compound  system  method  remark  ¹⁷O quadrupole coupling C_Q (eQV_zz/h) [MHz]
a-InGaZnO4 (cooling rate 3 K/ps)  O atom (bonded to 1 Ga and 2 Zn; 2.53 Å from the defect) at an O vacancy (charge +2; the missing O was bonded to 1 In and 2 Ga; nearest metals Ga at 2.4 Å, Zn at 2.7 Å, Ga at 2.7 Å, In at 2.8 Å and Zn at 2.8 Å)  LAK on r²SCAN geometries  such values missed their lab check; a learned potential made the glass  4.27
a-Ga-Zn-O (cation ratio Ga:Zn = 2:1)  O atom (bonded to 2 Ga and 1 Zn at 1.84 to 1.94 Å), quenched sample no. 1, free of defects  LAK on r²SCAN geometries  such values missed their lab check; a learned potential made the glass  4.88